According to PBEsol ΔSCF on HSE06 geometries, an O atom (bonded to 2 Si at 1.62 to 1.65 Å with an angle of 139°; 3.3 Å from the defect's centre; 0.6 Å into the amorphous SiO2 from the Si/SiO2 interface at the channel's lower face) at a Si dangling bond (backed by three Si, a centre of the Pb family) (charge 0; spin moment 1 μB; 0.9 Å into the Si from the Si/SiO2 interface at the channel's lower face) in a stack of Si(110)/SiO2/HfO2 stack (remark: atoms' shifts narrowly missed their lab check; one small model of the interface; the mean of any spin-split line) has an O 1s core-level shift relative to the mean binding energy inside the defect-free amorphous SiO2 on the channel's upper face of -0.75 eV.

According to r2SCAN+rVV10, the reaction Si-O + HF → Si-F + H-O of one molecule with one Si-O bond in a-Si2N2O (at one 1.62 Å bond picked for a low transition state, with the attacked Si bonded to 2 O and 2 N, and the leaving O to 2 Si at an angle of 94° to the bond) (remark: a learned potential made the glass; other bonds change too; the molecule splits at another bond first; the attacked bond doesn't fully break) has a zero-point vibrational energy correction to the reaction energy (isolated molecule and bare glass as reactants) of 0.11 eV.

At the transition-state theory on rev-vdW-DF2//r2SCAN+rVV10 level, the ligand transfer O* + SOCl2 → O-SOCl* + Cl*, which hands Cl to a top Si atom (originally bonded to 4 O) on amorphous SiO2 with 1.4 free OH per nm² (1.45 nm² cell) (remark: not checked against measurements; one patch of a glass that a learned potential made; the barrier may be largely the molecule's release from another site; the site is in a strained three-membered ring; the surface is metastable, as it has a lower form) shows a log10 of the rate of passing over the activation barrier in s⁻¹ per available site, gas reactant at 1 Torr, 150 °C of -10.8, a log10 of the rate of passing over the activation barrier in s⁻¹ per available site, gas reactant at 1 Torr, 250 °C of -8.7, a log10 of the rate of passing over the activation barrier in s⁻¹ per available site, gas reactant at 1 Torr, 350 °C of -7.2, a log10 of the unimolecular rate constant in s⁻¹ at 150 °C, adsorbed state to transition state of -4.8, a log10 of the unimolecular rate constant in s⁻¹ at 250 °C, adsorbed state to transition state of -1.3 and a log10 of the unimolecular rate constant in s⁻¹ at 350 °C, adsorbed state to transition state of 1.0.

According to PBE0-D3(BJ)//ωB97X-D3(BJ), gaseous NI2 (name: nitrogen diiodide) (remark: not checked against measurements) has a first vertical ionization energy of 8.94 eV, an EA_vert of 1.97 eV, an AEA (anion consists of loosely bound fragments) of 2.41 eV and a negative-ion vertical detachment energy (ion made up of loosely held fragments) of 3.68 eV.

At the rev-vdW-DF2 level, the reaction CH3CHCH* → CH2CHCH* + H* on Al/Ni-terminated NiAl(110) shows a carbon-hydrogen distance in the activated complex (bond being broken) of 1.62 Å, an absolute value of the transition-state imaginary frequency, frozen slab of 876 cm-1, a net Bader charge of the adsorbate at the transition state of -1.22 e and a ZPVE correction to the forward barrier height of -0.14 eV.

According to scalar-relativistic CCSD(T), the molybdenum–antimony neutral-atom pair in isolation (lowest electronic state found, relative to the separate atoms) (remark: not checked against measurements; less sure, as one determinant describes the pair poorly) has an interatomic potential energy U(r) at r = 1.6 Å of 21.95 eV.

According to LC-ωPBE-D3(BJ)/SMD//B3LYP-D4, the nucleophilic cleavage by F⁻ of the Si–N bond in the Si(OH)2F-NHSiH3 cluster model of Si3N4 in aqueous media (3 further explicit waters, etchant at 1 mol/L, associative path) (remark: this method missed its lab check) has a relative Gibbs energy of the pre-reactive complex (25 °C, separated reactants as zero) of 17.5 kJ/mol, a ΔG_TS1 relative to the sum of the isolated reactants (Si–F bond making, T = 25 °C) of 29.3 kJ/mol, a ΔG(INT1, adduct) at 25 °C relative to separated reactants of 8.5 kJ/mol, a relative Gibbs energy of TS2 (hydrogen transfer, 25 °C, separated reactants as zero) of 61.0 kJ/mol, a relative Gibbs energy of the adduct INT2 (25 °C, separated reactants as zero) of 54.7 kJ/mol and a Gibbs free energy of the third intermediate (adduct) relative to the separated reactants at 25 °C of 34.6 kJ/mol.

According to r2SCAN+rVV10, layered hexagonal phase of AlN containing beryllium at 4.17% and hafnium at 4.17% of the cation sites, constrained to stay flat (stress-free, one quasi-random Al44Be2Hf2N48 cell) (remark: not checked against measurements) has a unit-cell parameter a of 3.294 Å and a lattice parameter c of 4.178 Å.

At the scalar-relativistic ωB97M-V level, the argon–selenium neutral-atom pair in isolation (lowest electronic state found, relative to the separate atoms) (remark: not checked against measurements) shows an interatomic potential energy U(r) at r = 1.8 Å of 4.239 eV, an interatomic potential energy U(r) at r = 2 Å of 2.172 eV, an interatomic potential energy U(r) at r = 2.2 Å of 1.391 eV, an interatomic potential energy U(r) at r = 2.4 Å of 1.087 eV, an interatomic potential energy U(r) at r = 2.6 Å of 0.533 eV and an interatomic potential energy U(r) at r = 2.8 Å of 0.244 eV.

According to optB88-vdW//rev-vdW-DF2, CH3CHCH(a) → CH3CCH(a) + H(a) on IrAl(110)-Al/Ir (remark: the same calculation in rev-vdW-DF2 missed its lab check) has an energy barrier for the surface reaction from the adsorbed initial state of 0.52 eV.

According to PBE0-D4//rev-vdW-DF2, gaseous AlC3Cl2H9OSi in the saturated vapor over solid Al2(OSiMe3)2Cl4 (molecular crystal, space group P21/c, 2 formula units per primitive cell) (remark: the same calculation in rev-vdW-DF2 missed its lab check on differences between like compounds; melting and decomposition are ignored; this method overstates metal-organics' vapor pressures, on average over tenfold) has a mole fraction at T(P_vap = 1 Torr) of 4.5e-15.

At the transition-state theory on CCSD(T)//PBE0-D3(BJ) with Lindemann falloff level, the gas-phase reaction Zn(C2H5)F → ZnHF + C2H4 (remark: the same calculation in ωB97M-V missed its lab check on main-group rates) shows a log10(k/s⁻¹) at 300 °C and 100 Pa N2 of -8.1.

According to r²SCAN, an H atom (neighbours In at 1.84 Å (which has 4 O), In at 1.87 Å (4 O); nearest O at 2.40 and 2.58 Å) at interstitial H (charge -1; as H on metal; nearest metals In at 1.8 Å, In at 1.9 Å, Zn at 2.8 Å, Zn at 3.0 Å and Zn at 3.3 Å) in low-density a-InGaZnO4 model with ρ = 5.24 g·cm⁻³ (remark: such values missed their lab check, which had only other elements; a learned potential made the glass; usually not the lowest form at this charge; includes a lasting rearrangement of the glass) has a ²H quadrupolar coupling constant (C_Q) of 0.057 MHz and a η (EFG) of 0.45.

According to TASK, fcc Ir [Fm-3m] (remark: not checked against measurements) has a spin-summed Fermi surface area of 82.4 Å⁻², a mean Fermi velocity v_F of 9.25 ×10⁵ m/s and an electronic density of states at the Fermi energy, N(E_F) of 0.833 states/(eV atom).

At the ωB97M-V/SMD//B3LYP-D4 level, the aqueous cleavage of the Si-Si bond of SiH(SiH3)2-SiH3 (a cluster model of silicon) by H2F3⁻ (3 further explicit waters, etchant at 1 mol/L, associative path) (remark: this method missed its lab check) shows a relative Gibbs energy of the pre-reactive complex (25 °C, separated reactants as zero) of 30.5 kJ/mol, a ΔG(separated reactants → TS1) for Si-F formation with 3 H transfers at 25 °C of 77.7 kJ/mol, a G_rel of the intermediate (adduct, 25 °C, separated reactants as reference) of 68.3 kJ/mol, a ΔG(25 °C) for separated reactants → TS2 (2 H transfers accompanying Si–Si cleavage) of 111.2 kJ/mol and a Gibbs free energy of the product complex relative to the separated reactants at 25 °C of -48.9 kJ/mol.

At the ωB97X-D3(BJ) level, gaseous ZrCpH2⁺ (singlet, cation of: (cyclopentadienyl)dihydridozirconium) shows a stockholder (Hirshfeld) charge on Zr of 0.94 e, a Hirshfeld charge of the cyclopentadienyl ligand of 0.33 e and a Hirshfeld charge q per single-atom H ligand on the central Zr of -0.13 e.

At the r2SCAN+rVV10 level, the ligand transfer F* + CCl4 → Cl* + CFCl3, which hands Cl to a top Al atom (originally bonded to 3 O and 3 F) on F-terminated α-Al2O3(0001) (15.3 F/nm²) (1.37 nm² cell) (remark: this method missed its lab check on barriers; a lower path may exist; a surface atom is also pulled from its site; its electronic state is in doubt) shows a backward barrier from an intermediate of 0.37 eV.

According to GGA-PBEsol, the band of the antisymmetric C-H stretch of CH3 bonded to Ge (2 modes per cell) at the reacting site after the step SiH3CH3(g) → SiH3* + CH3* (at the two atoms of one dimer (bare Ge and bare Ge)) on Si(001)-2×1 with all other surface sites capped by H (2.4 nm² cell) (remark: the product may have lower forms) has an average bond length for the stretching mode of 1.101 Å.

At the PBEsol on r2SCAN geometries level, dissolved W in Ta2N [P-31m] (rich limits set by the pure elements or spontaneous vacancies, ignoring other compounds) (remark: not checked against measurements; a lower, disordered structure isn't counted; this route is in doubt) shows an equilibrium E_a for interstitial diffusion from the ground-state site, Ta-rich of 8.65 eV and an equilibrium E_a for interstitial diffusion from the ground-state site, N-rich of 10.24 eV.

According to PBEsol ΔSCF on r2SCAN+rVV10 geometries, a surface O atom (bonded to 2 Hf, and to Hf of the adsorbate; accepting an H bond from O; 0.4 Å below the adsorbate-free surface's top heavy atom) beside the adsorbed product of the step N-H* + Hf(NMe2)4 → N-Hf(NMe2)3* + HNMe2 on aminated (001)-oriented monoclinic HfO2 with surface densities of 3.8 nm⁻² for bridging NH2 and 3.8 nm⁻² for bridging OH (coverage 0.95 per nm²) (remark: its lab check passed, but had no case like this; the surface is metastable, as it has a lower form; the product may have lower forms) has an E_B(O 1s) (adsorbate-free surface E_vac = 0, calibrated to one experimental line) of 534.69 eV and an O 1s relative binding energy (substrate line set to zero) of -0.12 eV.

According to a collision-limit estimate on PBE0-D3(BJ), the gas-phase reaction Fe(dmap)3 → Fe(dmap)2 + dmap (dmap: 1-dimethylamino-2-propoxo) (remark: not checked against measurements; a ground state's spin is unsure) has a log₁₀ of the upper-bound high-pressure-limit rate coefficient in s⁻¹ at 200 °C of -5.6, a log₁₀ of the upper-bound high-pressure-limit rate coefficient in s⁻¹ at 300 °C of -0.9 and a log₁₀ of the upper-bound high-pressure-limit rate coefficient in s⁻¹ at 400 °C of 2.4.

At the r2SCAN on r2SCAN+rVV10 geometries level, one H2 molecule in amorphous SiOₓ with x = 1.75 (modelled as Si40O70) (at one cell's lowest site, centred 3.07 Å from the nearest atom of the undisturbed glass, closest contact H to O 2.85 Å) (remark: not checked against measurements; the glass is a bond-switching model) shows a solution energy (relative to the free gas, negative if bound) of -0.05 eV.

At the r2SCAN-D4//ωB97X-D3(BJ) level, the gas-phase ion-pair formation e⁻ + ZrCl3(NHMe) → ZrCl3⁻ + NHMe⁺ (rearranged) + e⁻ (remark: not checked against measurements; a ground state's spin is unsure) shows a thermochemical threshold E_th(0 K) of 8.79 eV.

According to HSE, substitutional Na on the Ga site (Na_Ga) in alpha-Ga2O3 has a minimum Na–O interatomic distance in charge state +4 of 2.04 Å, a distance of the Na atom from the lattice site, charge +4 of 0.49 Å, a minimum Na–O interatomic distance in charge state +2 of 2.04 Å, a distance of the Na atom from the lattice site, charge +2 of 0.23 Å, a minimum Na–O interatomic distance in charge state +1 of 2.07 Å and a distance of the Na atom from the lattice site, charge +1 of 0.36 Å.

At the RPBE level, a cluster of 6 tin atoms on the ruthenium (0001) surface with a quarter monolayer of oxygen ordered (2×2) in hcp hollow sites (lowest form found, unreacted with the surface) (remark: the same calculation in r2SCAN+rVV10 missed its lab check; a larger cell may hold a lower, longer shape) shows an energy per atom to break the cluster up completely into isolated adatoms on the surface of -0.12 eV, an E_(N−1) + E_1 − E_N (adsorbed clusters and isolated adatom) of -0.40 eV, a binding energy per atom relative to free atoms (positive = bound) of 3.34 eV, a dissociation energy into adsorbed 4-atom and 2-atom clusters of -0.13 eV and a dissociation energy into adsorbed 3-atom and 3-atom clusters of -0.73 eV.

According to HSE, interstitial C in β-Si3N4 [P63/m] (charge +1, spin 1/2, about C1 symmetry, nucleus: Si with 4 N at 1.71 to 1.91 Å, 2.76 Å from the atom with the most spin) (remark: the isotropic part lacks core polarization) has an isotropic ²⁹Si hyperfine parameter A_iso of -55.9 MHz and a ²⁹Si anisotropic HFCC A_aniso (A∥ = A_iso + 2A_aniso) of -3.89 MHz.

According to r2SCAN+rVV10, an unsupported 8-cation-layer ZrO2 (-101) slab cleaved from the monoclinic P21/c phase (with 1 × (O added as a peroxide) on each face per 35 Å² cell) (remark: not checked against measurements) has a mean cation–O bond length for 3-coordinate O on the higher-vacuum-level side of 2.11 Å, an average net Bader charge of O with 3 cation neighbors at the face with the higher E_vac of -1.31 e, a mean bond length of peroxide O bound to 1 cation (at the face with the higher vacuum level) of 1.99 Å, a mean Bader charge of peroxide O bound to 1 cation (at the face with the higher vacuum level) of -0.56 e, a mean bond length of peroxide O bound to 2 cations (at the face with the higher vacuum level) of 2.24 Å and a mean Bader charge of peroxide O bound to 2 cations (at the face with the higher vacuum level) of -0.70 e.

At the B2GP-PLYP-D3(BJ)//ωB97X-D3(BJ) level, the gas-phase dissociative ionization e⁻ + BH2(SiH3) → BH(SiH3) + H⁺ + 2 e⁻ (remark: not checked against measurements) shows a thermochemical threshold E_th(0 K) of 17.81 eV.

According to HSE, substitutional Br on the O site (Br_O) in ZnO (remark: a further charge may be stable; this method missed its lab check) has a maximum stable charge state, q_max of 1 e and a lowest stable charge state of 0.00 e.

At the ωB97M-V//ωB97X-D3(BJ) level, the gas-phase dissociative ionization e⁻ + ZnCl(NEt2) → Zn(NEt2)⁺ + Cl + 2 e⁻ (remark: not checked against measurements) shows a thermochemical threshold E_th(0 K) of 11.79 eV.

According to r2SCAN+rVV10, O-doped wurtzite Al0.67Sc0.33N with O on 6.25% of anion sites and charge-compensating vacancies on 2.08% of cation sites (stress-free, one quasi-random Al31Sc16N45O3 cell) (remark: this method missed its lab check) has an ε_∞ perpendicular to c of 4.85 and a high-frequency relative permittivity ε_∞ along c of 5.02.

According to scalar-relativistic ωB97M-V, the neon–rhenium neutral-atom pair in isolation (lowest electronic state found, head-on collision, by centre-of-mass energy) (remark: not checked against measurements) has a r_min at 300 eV of 0.722 Å, a r_min at 1000 eV of 0.515 Å and a r_min at 3000 eV of 0.3524 Å.